Simulation summary

compound & case & method & result \\
\hline
Int-2 in the acidic hydrolytic breaking of the germanium–oxygen bond of Ge(OH)3–OGe(OH)3 (cluster model for GeO2) with aqueous H3O⁺ & 4 further explicit waters, etchant at 1 mol/L, associative path; at this point: adduct & B3LYP-D4/C-PCM & d(Ge–O) for the bond to the leaving group 1.996 Å \\
fifth transition state in the aqueous cleavage of the Ge-O bond of Ge(OH)F2-OSiH3 (a cluster model of SiGe's oxide) by OH⁻ & 3 further explicit waters, etchant at 1 mol/L, associative path; at this point: Ge-O breaks & B3LYP-D4/C-PCM & d(Ge–O) for the bond to the leaving group 2.730 Å; absolute value of the imaginary frequency 48 cm^-1 \\